Calculated properties

| Crystal | System | Method | Remark | Energy of the transition state less that on the clean surface, both relative to the gas [eV] |
|---|---|---|---|---|
| cleavage of SiH2I2* into SiH2I* and I* on CoSi(100) with Co/Si termination and 1.9 preadsorbed Cp per nm² | 1.56 nm² cell | RPBE//rev-vdW-DF2 | the barrier may be too high, as the path starts above the reactants' lowest state; the clean surface's cell may differ in width | 0.61 |